Computed values

InGaZnO4 (P2/m), Ga on Zn's site next to a vacancy of In, with its cations ordered, on the In site with 6 O neighbours at a mean 2.19 Å, net spin 1 μB at charge -1 and 0 μB at charge -2; DD-r2SCAN (remark: such values missed their lab check); spectral width of the emission at T = 0 K (e⁻ capture, initial q = -1): 0.52 eV; free-to-bound emission linewidth at 0 K (hole capture in charge state -2): 0.48 eV
wurtzite GaN (P63mc), Al on Ga's site next to Li on Ga's site, charge 0, spin 1, about C1 symmetry, nucleus: Al with 4 N at 1.84 to 1.92 Å, part of the defect, 3.86 Å from the atom with the most spin; HSE06 hybrid DFT; ²⁷Al quadrupolar coupling constant: -5.30 MHz; electric field gradient asymmetry parameter: 0.37; spin-up minus spin-down electron count in the atom's Voronoi cell: -0.001 electrons; p-orbital spin population in the atom's PAW sphere: -0.001 electrons
Re (P63/mmc), O trapped at a vacancy, vacancies in equilibrium, under 1 bar each of H2O and H2, if no compound forms; RPBE on rescaled r2SCAN geometries (remark: not checked against measurements); log₁₀ ceq (dissolved O atoms per host atom, T = 100 °C): -51.9; log₁₀ ceq (dissolved O atoms per host atom, T = 400 °C): -29.6; log₁₀ ceq (dissolved O atoms per host atom, T = 800 °C): -19.1
aqueous cleavage of the Si-H bond of SiH-H on an edge of a ten-atom cage cut from silicon and capped with H, as on a (100) face (a cluster model of silicon) by F⁻ with NH4⁺, extra explicit H2O: 3, etchant: 1 mol/L, preassociated, pathway: direct, no adduct; r2SCAN-D4/SMD//B3LYP-D4 (remark: this method missed its lab check; a lower path may exist); ΔG‡(25 °C, largest rise from reactants or any earlier minimum): 86.6 kJ mol⁻¹; common logarithm of the transition-state theory (TST) rate per bond per second with 1 molar pre-associated etchant at 25 °C: -2.4
monoclinic ZrO2 (P21/c), Cd on Zr's site, net spin 1 μB at charge +1 and 0 μB at charge 0; HISS (remark: the same atoms are lower as another defect; the carrier changes its orbital on the way; the host also self-traps holes; from an extrapolated curve; such barriers missed their lab check, and real ones can be far lower); classical hole capture barrier at charge 0 from the configuration coordinate diagram: 0.01 eV
reaction MeCpH* → (MeCp)* + H* on Hf/N-terminated HfN(100), MeCpH: 1-methylcyclopentadiene; RPBE//rev-vdW-DF2; activation energy from the adsorbed reactant: 0.55 eV; energy of the activated complex relative to the reactant in the gas phase: 0.14 eV
amorphous In-Zn-O with In:Zn = 5:1, O atom (bonded to 3 In at 2.06 to 2.22 Å), defect-free, melt-quenched sample 7; HSE06 on r2SCAN geometries (remark: such values missed their lab check; a learned potential made the glass); electric quadrupole coupling constant C_Q of the O-17 nucleus: 4.66 MHz
reaction Rh(MeCp)(chd)* → Rh(MeCp)* + chd* on Rh(211) precovered with 11.2 H per nm², 1.78 nm² cell, chd: 1,3-cyclohexadiene; rev-vdW-DF2 (remark: this method missed its lab check on clean surfaces' barriers; DFT didn't follow the whole path; an earlier saddle may be higher); energy of the activated complex relative to the reactant in the gas phase: -1.52 eV
bond-breaking step N2H4* → NH2NH* + H* on chlorine-precovered molybdenum (110), 5.3 Cl nm⁻², in-plane cell area 1.12 nm²; optB88-vdW//rev-vdW-DF2 (remark: the same calculation in rev-vdW-DF2 missed its lab check on clean surfaces' barriers; the layer rearranges into a higher form than its reference, and a lower one may exist; any barrier to entering the layer is left out); energy of the activated complex relative to the reactant in the gas phase: -0.74 eV
SiH2I2* → SiH2I* + I* on the Ni-terminated (100) surface of δ-Ni2Si (b < a < c setting) with 2.9 CH2CHCH2/nm² preadsorbed, in-plane cell area 1.05 nm²; RPBE//rev-vdW-DF2 (remark: the layer rearranges into a higher form than its reference, and a lower one may exist; the barrier may be too high, as the path starts above the reactants' lowest state; the saddle has no imaginary mode on a rigid slab; the barrier may be too low, as DFT didn't follow the whole path); reverse Ea relative to isolated adsorbed products: 1.40 eV
tetragonal rutile tin(IV) oxide, calcium replacing tin, charge -1, spin 1/2, about Cs symmetry, nucleus: Sn with 6 O at 2.06 to 2.08 Å, 3.58 Å from the atom with the most spin; HSE06 hybrid DFT (remark: the isotropic part lacks core polarization); Fermi contact term of the ¹¹⁹Sn hyperfine interaction: 11.9 MHz; anisotropic part (A∥ − a)/2 of the ¹¹⁹Sn hyperfine interaction: -0.49 MHz
the gas-phase abstraction NbF5 + GeH3 → NbF4 + GeH3F; PBE0-D3(BJ)//ωB97X-D3(BJ) (remark: the same calculation in ωB97M-V missed its lab check on transition metals' reaction enthalpies); enthalpy change from reactants to products at 298 K: -11.9 kJ mol⁻¹
amorphous Ga-Zn oxide (Ga:Zn = 2:1), O atom (bonded to 2 Ga and 1 Zn; 3.65 Å from the defect) at an O vacancy holding one H (charge +1; as H on metal; the missing O was bonded to 2 Ga and 1 Zn; nearest metals Ga at 1.9 Å, Zn at 2.0 Å, Ga at 2.5 Å, Ga at 2.5 Å and Zn at 3.5 Å); r2SCAN meta-GGA (remark: such values missed their lab check; a learned potential made the glass; includes a lasting rearrangement of the glass); electric quadrupole coupling constant C_Q of the O-17 nucleus: 5.39 MHz; quadrupolar asymmetry parameter ηQ: 0.45
GaF3(01-12) at its sixfold site, ligand transfer F* + SiCl2(CH3)2 → Cl* + SiFCl(CH3)2, which hands Cl to a top Ga atom (originally bonded to 6 F), 2.01 nm² cell; RPBE//r2SCAN+rVV10 (remark: r2SCAN+rVV10 missed its lab check on barriers; a barrierless path may exist; a lower path may exist; the barrier may be largely the molecule's release from another site; the saddle may be that of another motion); Ea from the adsorbed state: 0.57 eV; apparent activation barrier relative to the separated reactants: 0.70 eV; reverse activation energy from the adsorbed products: 1.28 eV; max_(i<j) (Ej − Ei) along the reaction path, including desorption: 0.70 eV
bare h-La2O3(0001), C atom (bonded to O and Mo, and to La of the surface) of intact adsorbed Mo(CO)6, coverage = 0.83/nm2; r2SCAN+rVV10 (remark: a bond of the surface opens); interatomic distance between bonded C and O atoms: 1.17 Å; interatomic distance between bonded C and Mo atoms: 1.98 Å; C–La(surf) bond length: 3.06 Å; z coordinate relative to the highest non-hydrogen atom of the slab without adsorbate: 2.1 Å
gaseous MoOS, name: oxosulfidomolybdenum; binary-encounter-Bethe (BEB) theory on G0W0 levels//ωB97X-D3(BJ) (remark: not checked against measurements); electron-impact TICS at 70 eV: 11.3 Å²; electron-impact TICS at 100 eV: 10.8 Å²; electron-impact TICS at 200 eV: 8.50 Å²; electron-impact TICS at 500 eV: 4.97 Å²; electron-impact TICS at 1000 eV: 3.01 Å²
hydroxylated (101) face of α-cristobalite SiO2 with 4.9 OH nm⁻² present as single silanols, band of the Si-O stretch of OH bonded to Si (2 modes per cell) at the reacting site after the step Hf-O-H* + InMe3 → Hf-O-InMe2* + CH4 (earlier: HfCl4 binds at O-H and loses Cl as HCl, then H2O replaces the grafted group's Cl with OH, releasing HCl (three times)), in-plane cell area of 1.6 nm²; r2SCAN+rVV10 (remark: not checked against measurements; the product may have lower forms); IR intensity per cell with the field normal to the surface: 110 km/mol
amorphous In-Ga-O with In:Ga = 2:1, O atom (neighbours In at 2.08 Å (which has 6 O), In at 2.12 Å (6 O), In at 2.19 Å (6 O)), sample 8, generated by quenching, no defect introduced, smeared by 1 eV, energy axis anchored to the peak position measured for ZnO; r2SCAN with half a core hole (remark: such values missed their lab check; a learned potential made the glass); O K-edge absorption threshold (taken at a cross-section of 0.25 Mb): 531.05 eV; intensity-weighted mean energy of the O K-edge absorption (528–548 eV): 538.47 eV; O K-edge XAS peak position (1st of 3 peaks): 533.1 eV; energy of the 2nd of 3 maxima in the oxygen K-edge X-ray absorption spectrum: 540.7 eV; O K-edge absorption peak energy (3rd of 3 peaks): 547.1 eV
amorphous Si2N2O with 1.7 NH2, 3.4 OH and 3.4 NH per nm², reaction NH2* + N2H4 → NHNH2* + NH3 (surface group's replacement), in-plane supercell area of 1.18 nm²; r2SCAN+rVV10 (remark: its edge-sharing tetrahedra may be unusually reactive; one patch of a glass that a learned potential made); final-state Si–N bond length (new bond): 1.72 Å
clean (10-10)-oriented AlN surface, reaction GeH4(g) → GeH3* + H* (dissociative adsorption; GeH3 goes to the Al atom and H to the N atom) at two top atoms that face each other across a trough (bare Al and bare N), A = 1.23 nm² per surface cell; transition-state theory on HSE06-D3(BJ)//r2SCAN+rVV10 (remark: r2SCAN+rVV10 missed its lab check on barriers); log10 of the rate in s⁻¹ per unoccupied site for gas-phase reactant at 1 Torr crossing the barrier at 1100 °C: 4.5; log10 of the rate in s⁻¹ per unoccupied site for gas-phase reactant at 1 Torr crossing the barrier at 1350 °C: 4.4; log10 of the rate in s⁻¹ per unoccupied site for gas-phase reactant at 1 Torr crossing the barrier at 1600 °C: 4.4; log10[k(1100 °C)/s⁻¹], starting from the adsorbed state: 11.5; log10[k(1350 °C)/s⁻¹], starting from the adsorbed state: 11.7; log10[k(1600 °C)/s⁻¹], starting from the adsorbed state: 11.8
α-aluminum(III) oxide, oxygen-site vacancy neighboring gallium replacing aluminum, lowest-energy structure taken separately for each charge; HSE06 hybrid DFT (remark: the supercell may bias an open shell's anisotropy; not checked against measurements); slope of defect formation energy vs. (001) biaxial tensile strain, charge state -1, Fermi level at VBM: -164 meV/%; rate of change of the formation energy with uniaxial-stress tensile strain along [100], q = -1, Fermi energy at the valence band edge, lowest value over orientations: -109 meV/%; max. dE_f/dε over orientations (uniaxial stress ∥ [100], tensile ε > 0, q = -1, EF = E_VBM): 19 meV/%
bare Fe(100), recoil ejection of Fe from the surface, kick along the outward normal to the Fe atom, which has 9 Fe-Fe bonds to the surface and is outermost, 0.65 nm² cell at 0 K, one trajectory after a recoil of 5.865 eV; r2SCAN molecular dynamics; ΔE_pot at 137.11 fs: 5.16 eV; ΔE_pot at 170.74 fs: 5.30 eV
reaction SiH3N(CH3)2* → N(CH3)2* + SiH3* on Ru/Si-terminated CsCl-type RuSi(110) precovered with 3.1 PF3 per nm², in-plane cell area 0.97 nm²; rev-vdW-DF2 (remark: this method missed its lab check on clean surfaces' barriers; the surface itself rearranges; no saddle was found on the path); maximum energy along the proposed reaction path, relative to the adsorbed reactant: 0.99 eV; highest energy on the proposed pathway, relative to the vapour-phase reactant: -0.56 eV; shift in the gas-referenced energy maximum of the proposed path relative to the clean surface: 0.44 eV
Si0.5Ge0.5(100)-(2×1):H with one H per dimer atom, surface Si atom (bonded to H, Si and Ge, and to C of the adsorbate; 0.1 Å above the adsorbate-free surface's top heavy atom) beside reacted C2H2 (inserted into a surface Ge-Si bond), coverage = 0.82/nm2; PBEsol ΔSCF on r2SCAN+rVV10 geometries (remark: one random arrangement of the alloy; other products may be lower); Si 2p3/2 BE (vs. E_vac of the adsorbate-free surface, one-point calibration to experiment): 104.36 eV; binding energy offset of the silicon 2p3/2 photoemission peak from the substrate's own peak: 0.28 eV